YInSb2O8 (P-31m) was studied in HSE06, where its volume equals 12.8 Å³ per atom.

AsLiScSi (#129) was studied in isotropic Eliashberg theory in PBEsol, where its superconducting temperature by isotropic Eliashberg theory equals 5.6 K.